{"formula": "orthorhombic Mg₃V₂O₈", "sg": "Cmce", "xc": "DFT (r2SCAN)", "surface oxygen vacancy formation energy [eV]": 3.90}
{"formula": "monoclinic ordered Hg₀.₅Cd₀.₅O", "sg": "C2/m", "xc": "DFT (r2SCAN)", "surface oxygen vacancy formation energy [eV]": 1.66}
{"formula": "tetragonal Zn₃CoFe₈O₁₆", "sg": "P4̄m2", "xc": "r2SCAN+U", "surface oxygen vacancy formation energy [eV]": 3.21}
{"formula": "alumotantite (AlTaO₄)", "xc": "DFT (r2SCAN)", "surface oxygen vacancy formation energy [eV]": 6.37}
{"formula": "tetragonal ZnNiGeO₄", "sg": "P4₁22", "xc": "r2SCAN+U", "surface oxygen vacancy formation energy [eV]": 3.57}
{"formula": "inverse trirutile Cr2WO6", "sg": "P42/mnm", "case": "element: O", "xc": "DFT (r2SCAN)", "surface oxygen vacancy formation energy [eV]": 2.89}
{"formula": "Co3Fe4(PO4)6", "sg": "P-1", "case": "element: O, u: Fe 0.5", "xc": "r2SCAN+U with 0.5 eV on Fe", "surface oxygen vacancy formation energy [eV]": 4.36}
{"formula": "triclinic CrVMoO₇", "sg": "P1̄", "case": "element: O, u: V 2.7", "xc": "r2SCAN+U with 2.7 eV on V", "surface oxygen vacancy formation energy [eV]": 3.83}
{"formula": "double perovskite Ba₂ScNbO₆", "xc": "DFT (r2SCAN)", "surface oxygen vacancy formation energy [eV]": 5.81}
{"formula": "monoclinic Gd₂W₄O₁₅", "sg": "P2₁/c", "xc": "r2SCAN+U", "surface oxygen vacancy formation energy [eV]": 3.96}
{"formula": "beta-VTeO₄", "xc": "r2SCAN+U", "surface oxygen vacancy formation energy [eV]": 2.98}
{"formula": "Sr8HfTi7O24", "sg": "I4mm", "case": "element: O, u: Ti 5", "xc": "r2SCAN+U with 5 eV on Ti", "surface oxygen vacancy formation energy [eV]": 4.25}